DFT results

BaCu (space group P6$_{3}$/mmc) by r2SCAN => occupied Cu d-band center -2.96 eV